Computed values

Calculations on Ba3Au4Ga2 in C2/m with r²SCAN yield a resistivity times mean free path along worst axis of 23.9 ×10⁻¹⁶ Ω m².